Relaxed structures from a DFT study of Au on B's site at the B core of the 90° Shockley partial in BAs (F-43m)

They can include metastable forms and reference structures, such as a clean host or a free molecule. Learned potentials proposed many of the starting structures, and made any amorphous part.

The defect in the dipole's cell (As288AuB287), relaxed in r2SCAN:
576
Lattice="16.5858 -16.6472 0.0114 18.557 16.6472 -0.0169 0 0 13.5337" pbc="T T T"
As 17.327 -14.205 0.028
B 19.238 -13.493 0.03
As 13.284 -11.448 0.02
As 19.151 -11.422 0.021
B 15.236 -10.741 0.021
B 21.067 -10.7 0.017
As 9.281 -8.685 0.018
As 15.203 -8.66 0.015
As 21.039 -8.647 0.012
B 11.255 -7.968 0.006
B 17.161 -7.967 0.015
As 17.182 -5.891 0.013
As 22.986 -5.913 0.005
B 24.93 -5.261 0.018
B 7.257 -5.187 0.011
B 13.266 -5.184 0.006
B 19.145 -5.2 0.01
As 24.965 -3.213 0.025
As 30.638 -3.217 -0.001
As 7.181 -3.096 0.001
As 13.349 -3.1 0.002
As 19.23 -3.126 0.01
B 3.219 -2.428 0.027
B 15.362 -2.418 0.007
B 21.202 -2.445 0.003
As 32.341 -0.377 -0.004
As 15.586 -0.343 0.013
B 0.991 0.355 0.038
B 6.772 0.416 0.049
B 17.569 0.352 0.006
B 11.875 0.534 0.029
As 17.794 2.425 0.007
As 29.992 2.366 0.019
As 6.48 2.497 0.005
B 25.825 3.011 0.025
B 19.785 3.118 0.007
B 31.933 3.122 0.014
B 14.005 3.187 -0.003
As 25.848 5.128 0.011
As 14.078 5.235 0.002
As 19.889 5.193 0.006
B 27.84 5.839 0.006
B 16.022 5.907 0.002
B 21.873 5.873 0.009
As 10.251 7.979 -0.005
As 16.053 7.967 0.004
As 21.905 7.958 0.007
B 12.192 8.635 0.009
B 23.875 8.648 0.01
B 17.994 8.662 0.002
As 12.183 10.673 0.022
As 17.976 10.733 0.002
As 23.857 10.744 0.004
B 14.103 11.378 -0.005
B 19.915 11.433 0.003
As 19.839 13.509 0.004
B 15.939 14.18 -0.004
B 26.903 -2.587 0.087
As 2.995 -0.337 0.072
As 27.178 -0.587 0.329
Au 9.99 0.389 1.048
As 10.289 -3.003 1.608
As 29.466 -0.543 1.606
As 9.234 2.715 1.649
As 14.409 -14.217 1.714
B 16.333 -13.502 1.717
As 16.237 -11.43 1.711
As 22.037 -11.392 1.7
B 12.256 -10.788 1.71
B 18.171 -10.729 1.711
As 12.237 -8.677 1.702
As 18.138 -8.658 1.706
As 23.929 -8.639 1.684
B 8.289 -7.971 1.711
B 14.212 -7.973 1.707
B 20.079 -7.958 1.704
B 25.873 -7.999 1.698
As 25.873 -5.969 1.705
As 14.232 -5.88 1.705
As 20.098 -5.894 1.702
As 8.287 -5.847 1.703
B 27.807 -5.325 1.738
B 16.215 -5.196 1.705
B 22.047 -5.211 1.698
B 10.274 -5.128 1.659
As 4.251 -3.101 1.721
As 16.301 -3.116 1.705
As 22.121 -3.145 1.7
B 29.703 -2.569 1.7
B 24.075 -2.485 1.712
B 6.216 -2.365 1.735
B 12.374 -2.377 1.673
B 18.291 -2.426 1.7
As 18.493 -0.353 1.692
As 24.251 -0.403 1.693
As 12.704 -0.309 1.733
B 20.495 0.34 1.677
B 33.238 0.345 1.69
B 14.694 0.377 1.71
As 14.891 2.447 1.697
As 20.747 2.41 1.691
As 3.639 2.456 1.714
B 28.872 2.973 1.705
B 16.86 3.129 1.697
B 22.784 3.072 1.695
B 5.514 3.197 1.7
B 11.162 3.278 1.693
As 28.829 5.111 1.697
As 16.963 5.2 1.696
As 22.858 5.163 1.697
As 11.206 5.303 1.693
B 24.86 5.828 1.714
B 13.143 5.935 1.697
B 18.927 5.892 1.696
B 7.357 5.977 1.657
As 24.876 7.948 1.703
As 13.158 7.973 1.702
As 18.965 7.968 1.696
B 15.09 8.658 1.696
B 20.925 8.662 1.696
As 15.072 10.714 1.695
As 20.911 10.746 1.696
B 16.994 11.42 1.693
B 22.868 11.456 1.698
As 16.92 13.488 1.689
B 18.832 14.2 1.693
As 18.621 16.291 1.7
As 27.809 -3.303 1.774
B 3.987 0.379 1.767
As 26.744 2.307 1.758
As 6.08 -0.26 1.864
B 26.214 0.281 1.879
B 30.299 0.305 3.333
B 8.304 3.359 3.337
As 17.332 -14.204 3.408
B 19.24 -13.489 3.413
As 13.284 -11.453 3.399
As 19.15 -11.423 3.403
B 15.236 -10.745 3.4
B 21.068 -10.714 3.399
As 9.279 -8.691 3.4
As 15.205 -8.664 3.396
As 21.038 -8.657 3.394
B 11.249 -7.962 3.389
B 17.162 -7.969 3.396
B 22.967 -7.968 3.383
As 17.184 -5.893 3.393
As 22.976 -5.928 3.389
As 11.256 -5.843 3.376
B 24.917 -5.298 3.391
B 13.251 -5.169 3.397
B 19.145 -5.199 3.392
B 7.305 -5.124 3.406
As 24.943 -3.273 3.4
As 30.644 -3.205 3.405
As 13.309 -3.074 3.403
As 19.232 -3.127 3.389
As 7.289 -2.991 3.411
B 3.201 -2.432 3.404
B 9.385 -2.357 3.355
B 15.34 -2.41 3.396
B 21.196 -2.439 3.389
As 21.376 -0.366 3.38
As 32.306 -0.378 3.362
As 2.983 -0.339 3.415
As 9.814 -0.313 3.381
As 15.552 -0.335 3.427
B 23.335 0.295 3.38
B 1.003 0.357 3.392
B 17.564 0.354 3.399
As 17.797 2.426 3.388
As 23.721 2.356 3.415
As 29.976 2.374 3.379
As 12.018 2.478 3.388
As 6.452 2.57 3.422
B 13.971 3.14 3.392
B 19.79 3.116 3.383
B 31.929 3.115 3.381
As 25.844 5.118 3.429
As 14.062 5.209 3.389
As 19.893 5.194 3.385
As 8.309 5.36 3.358
B 27.839 5.831 3.396
B 16.011 5.891 3.388
B 21.879 5.876 3.386
B 10.249 5.973 3.381
As 10.254 8 3.388
As 16.046 7.956 3.386
As 21.913 7.968 3.386
B 12.196 8.643 3.398
B 17.989 8.655 3.387
B 23.889 8.667 3.391
As 12.19 10.675 3.412
As 17.972 10.727 3.385
As 23.884 10.777 3.388
B 14.105 11.387 3.394
B 19.909 11.428 3.385
As 19.831 13.503 3.382
B 15.944 14.183 3.38
B 26.856 -2.603 3.469
B 11.781 0.393 3.462
B 25.816 2.998 3.463
As 26.656 -0.597 3.682
B 6.928 0.582 3.739
B 8.53 0.593 4.562
As 24.275 -0.525 4.999
As 9.175 2.554 4.975
As 14.397 -14.221 5.094
B 16.326 -13.507 5.099
As 16.232 -11.434 5.094
As 22.028 -11.375 5.104
B 12.281 -10.757 5.09
B 18.167 -10.733 5.094
As 12.253 -8.664 5.081
As 18.133 -8.663 5.089
As 23.928 -8.624 5.081
B 8.287 -7.979 5.094
B 14.221 -7.966 5.085
B 20.072 -7.965 5.085
B 25.872 -7.978 5.089
As 8.288 -5.858 5.094
As 14.24 -5.88 5.081
As 20.09 -5.905 5.083
As 25.874 -5.947 5.094
B 27.811 -5.3 5.116
B 10.278 -5.157 5.088
B 16.22 -5.196 5.082
B 22.032 -5.228 5.08
As 27.805 -3.269 5.141
As 22.098 -3.177 5.08
As 4.219 -3.124 5.091
As 16.308 -3.119 5.08
As 10.296 -3.049 5.077
B 24.034 -2.543 5.078
B 29.67 -2.504 5.085
B 6.151 -2.371 5.094
B 12.345 -2.36 5.12
B 18.295 -2.425 5.078
As 18.495 -0.35 5.082
As 29.511 -0.408 5.057
B 20.471 0.346 5.07
B 33.245 0.344 5.059
B 3.836 0.374 5.13
B 14.601 0.37 5.142
As 26.987 2.331 5.144
As 14.889 2.439 5.088
As 20.73 2.416 5.08
As 3.625 2.464 5.1
B 16.861 3.123 5.079
B 22.749 3.094 5.082
B 28.955 3.077 5.092
B 5.504 3.225 5.11
B 11.121 3.189 5.07
As 11.174 5.246 5.069
As 16.963 5.197 5.079
As 22.846 5.176 5.083
As 28.878 5.164 5.083
B 24.845 5.849 5.096
B 13.12 5.905 5.081
B 18.928 5.887 5.078
B 7.353 5.994 5.063
As 13.147 7.955 5.086
As 18.964 7.963 5.078
As 24.87 7.956 5.086
B 15.086 8.641 5.078
B 20.922 8.654 5.079
As 15.074 10.696 5.076
As 20.904 10.736 5.077
B 16.994 11.417 5.076
B 22.854 11.44 5.078
As 16.926 13.489 5.072
B 18.84 14.2 5.076
As 18.643 16.293 5.069
As 5.785 -0.285 5.188
As 12.538 -0.267 5.24
B 27.556 0.295 5.262
As 8.63 -0.258 6.494
B 9.126 -2.333 6.68
As 21.404 -0.369 6.744
B 23.412 0.297 6.711
B 30.422 0.3 6.728
As 23.735 2.361 6.749
B 8.332 3.277 6.695
As 8.313 5.303 6.736
As 17.322 -14.205 6.796
B 19.229 -13.491 6.797
As 13.287 -11.449 6.785
As 19.146 -11.419 6.788
B 15.238 -10.742 6.786
B 21.059 -10.692 6.785
As 9.281 -8.691 6.786
As 15.204 -8.662 6.78
As 21.036 -8.64 6.78
B 11.258 -7.981 6.774
B 17.161 -7.967 6.78
B 22.969 -7.946 6.772
As 11.278 -5.88 6.76
As 17.182 -5.892 6.776
As 22.984 -5.904 6.775
B 24.931 -5.257 6.787
B 7.253 -5.177 6.782
B 13.268 -5.188 6.774
B 19.143 -5.2 6.775
As 24.963 -3.209 6.79
As 30.644 -3.221 6.762
As 7.182 -3.084 6.778
As 13.353 -3.1 6.771
As 19.229 -3.127 6.772
B 3.209 -2.43 6.796
B 15.365 -2.419 6.772
B 21.195 -2.441 6.767
As 32.363 -0.376 6.756
As 2.976 -0.339 6.838
As 15.594 -0.344 6.781
B 0.986 0.354 6.807
B 17.57 0.351 6.768
As 17.796 2.424 6.772
As 29.998 2.369 6.783
As 6.477 2.499 6.79
As 12.066 2.559 6.788
B 25.818 2.996 6.787
B 19.784 3.118 6.771
B 31.938 3.123 6.779
B 14.003 3.181 6.771
As 25.845 5.118 6.776
As 14.077 5.231 6.773
As 19.889 5.193 6.772
B 27.837 5.833 6.771
B 16.021 5.905 6.771
B 21.872 5.873 6.775
B 10.245 5.956 6.757
As 10.25 7.986 6.762
As 16.053 7.965 6.772
As 21.904 7.958 6.773
B 12.191 8.642 6.779
B 23.874 8.649 6.777
B 17.994 8.66 6.77
As 12.183 10.681 6.792
As 17.975 10.73 6.769
As 23.856 10.746 6.773
B 14.106 11.377 6.761
B 19.912 11.43 6.77
As 19.834 13.506 6.772
B 15.945 14.179 6.762
B 26.903 -2.586 6.854
B 6.701 0.401 6.877
B 11.611 0.574 7.036
As 27.174 -0.589 7.115
B 9.964 0.569 7.76
As 29.472 -0.549 8.313
As 9.327 2.549 8.31
B 10.283 -5.139 8.418
As 10.31 -3.021 8.354
B 12.394 -2.36 8.438
As 24.211 -0.406 8.44
B 20.471 0.341 8.441
B 11.179 3.313 8.448
B 7.353 5.98 8.422
As 14.405 -14.218 8.482
B 16.329 -13.502 8.486
As 16.234 -11.431 8.479
As 22.029 -11.383 8.465
B 12.256 -10.794 8.476
B 18.167 -10.729 8.478
As 12.239 -8.686 8.469
As 18.135 -8.658 8.472
As 23.927 -8.637 8.453
B 8.29 -7.972 8.477
B 14.214 -7.98 8.473
B 20.074 -7.957 8.472
B 25.872 -7.997 8.464
As 25.873 -5.97 8.471
As 14.237 -5.888 8.469
As 20.094 -5.894 8.468
As 8.291 -5.847 8.466
B 27.804 -5.316 8.513
B 16.217 -5.201 8.469
B 22.042 -5.21 8.466
As 27.798 -3.289 8.547
As 4.235 -3.108 8.489
As 16.307 -3.122 8.467
As 22.11 -3.146 8.464
B 29.7 -2.574 8.459
B 24.062 -2.49 8.476
B 6.186 -2.366 8.502
B 18.292 -2.428 8.464
As 18.49 -0.353 8.457
As 12.745 -0.285 8.497
B 33.232 0.344 8.46
B 3.933 0.377 8.541
B 14.71 0.366 8.476
As 26.732 2.302 8.527
As 14.906 2.442 8.461
As 20.74 2.41 8.458
As 3.626 2.459 8.48
B 28.87 2.972 8.469
B 16.867 3.128 8.464
B 22.776 3.076 8.459
B 5.497 3.212 8.459
As 28.826 5.109 8.462
As 16.966 5.199 8.462
As 22.856 5.165 8.464
As 11.204 5.316 8.46
B 24.859 5.826 8.479
B 13.142 5.94 8.462
B 18.928 5.892 8.463
As 24.877 7.947 8.468
As 13.159 7.976 8.469
As 18.965 7.967 8.463
B 15.09 8.659 8.463
B 20.923 8.661 8.464
As 15.072 10.714 8.463
As 20.907 10.743 8.464
B 16.993 11.419 8.461
B 22.86 11.452 8.465
As 16.918 13.486 8.456
B 18.828 14.199 8.462
As 18.615 16.29 8.472
As 5.974 -0.268 8.633
B 26.175 0.275 8.656
As 9.877 -0.242 9.745
B 9.415 -2.306 10.047
B 8.335 3.287 10.027
B 22.964 -7.973 10.149
As 11.264 -5.851 10.133
As 21.349 -0.368 10.142
As 32.278 -0.384 10.119
B 23.303 0.299 10.118
B 30.241 0.302 10.09
As 29.965 2.375 10.145
As 12.034 2.487 10.125
B 13.982 3.146 10.149
B 31.923 3.112 10.149
As 8.324 5.31 10.088
B 10.245 5.975 10.142
B 15.937 14.18 10.146
As 17.325 -14.204 10.178
B 19.232 -13.487 10.179
As 13.28 -11.456 10.168
As 19.146 -11.422 10.17
B 15.234 -10.748 10.168
B 21.063 -10.713 10.164
As 9.28 -8.692 10.165
As 15.203 -8.667 10.164
As 21.034 -8.658 10.161
B 11.252 -7.967 10.153
B 17.16 -7.971 10.164
As 17.183 -5.895 10.161
As 22.97 -5.935 10.155
B 24.913 -5.314 10.157
B 13.26 -5.176 10.156
B 19.142 -5.202 10.16
B 7.309 -5.114 10.165
As 24.927 -3.295 10.159
As 30.637 -3.205 10.172
As 13.33 -3.085 10.152
As 19.226 -3.13 10.156
As 7.298 -2.974 10.157
B 3.191 -2.434 10.172
B 15.357 -2.414 10.16
B 21.188 -2.443 10.154
As 2.956 -0.341 10.191
As 15.597 -0.339 10.175
B 0.984 0.356 10.17
B 11.815 0.406 10.163
B 17.583 0.352 10.164
As 17.803 2.426 10.155
As 23.712 2.359 10.179
As 6.449 2.575 10.153
B 25.812 3 10.232
B 19.792 3.119 10.152
As 25.841 5.12 10.195
As 14.066 5.211 10.151
As 19.895 5.196 10.153
B 27.838 5.83 10.162
B 16.014 5.893 10.153
B 21.88 5.879 10.154
As 10.249 7.999 10.154
As 16.047 7.957 10.153
As 21.914 7.97 10.153
B 12.193 8.641 10.164
B 17.989 8.655 10.154
B 23.891 8.669 10.156
As 12.188 10.673 10.181
As 17.971 10.726 10.153
As 23.886 10.781 10.152
B 14.101 11.387 10.161
B 19.907 11.426 10.153
As 19.824 13.501 10.152
B 26.826 -2.595 10.253
B 6.874 0.569 10.387
As 26.513 -0.59 10.523
B 8.524 0.562 11.002
As 24.236 -0.562 11.7
As 9.173 2.511 11.699
As 12.251 -8.661 11.849
As 23.932 -8.643 11.836
As 14.241 -5.881 11.848
B 22.03 -5.236 11.847
B 10.285 -5.144 11.828
As 22.085 -3.187 11.845
As 16.311 -3.12 11.85
As 10.319 -3.029 11.786
B 24.026 -2.576 11.839
B 6.153 -2.371 11.846
B 18.297 -2.425 11.85
As 29.475 -0.413 11.829
B 20.476 0.347 11.843
B 33.214 0.342 11.828
As 14.896 2.443 11.845
As 20.731 2.418 11.85
B 16.866 3.127 11.846
B 11.112 3.177 11.801
As 11.167 5.239 11.824
As 16.966 5.2 11.845
B 13.117 5.899 11.841
B 18.93 5.889 11.845
B 7.363 5.965 11.801
As 13.145 7.95 11.85
As 18.965 7.964 11.845
B 15.083 8.64 11.844
B 20.923 8.655 11.846
As 15.071 10.696 11.844
As 20.905 10.737 11.843
B 16.991 11.417 11.843
B 22.857 11.44 11.843
As 16.92 13.49 11.841
B 18.835 14.199 11.844
As 18.624 16.291 11.839
As 14.389 -14.223 11.863
B 16.322 -13.509 11.868
As 16.229 -11.436 11.863
As 22.031 -11.381 11.862
B 12.279 -10.756 11.859
B 18.165 -10.735 11.862
As 18.131 -8.664 11.858
B 8.29 -7.975 11.857
B 14.22 -7.966 11.853
B 20.071 -7.969 11.854
B 25.872 -7.985 11.855
As 25.872 -5.955 11.862
As 8.293 -5.852 11.851
As 20.087 -5.908 11.852
B 27.808 -5.305 11.882
B 16.22 -5.197 11.852
As 27.795 -3.274 11.911
As 4.219 -3.125 11.853
B 29.658 -2.505 11.853
B 12.374 -2.373 11.861
As 18.499 -0.351 11.856
As 5.789 -0.28 11.915
As 12.633 -0.297 11.878
B 3.835 0.382 11.893
B 14.656 0.369 11.865
As 26.981 2.341 11.917
As 3.628 2.467 11.86
B 22.75 3.095 11.851
B 28.951 3.078 11.862
B 5.512 3.221 11.858
As 22.848 5.178 11.85
As 28.877 5.166 11.851
B 24.846 5.852 11.864
As 24.872 7.959 11.851
B 27.511 0.297 12.046
As 8.603 -0.37 12.86
B 9.144 -2.376 13.393
B 8.33 3.263 13.444
B 22.973 -7.959 13.531
As 11.271 -5.859 13.524
As 21.434 -0.375 13.5
B 23.48 0.303 13.478
B 30.39 0.293 13.513
As 23.752 2.369 13.513
As 12.06 2.557 13.518
As 8.315 5.3 13.49
B 10.248 5.944 13.521
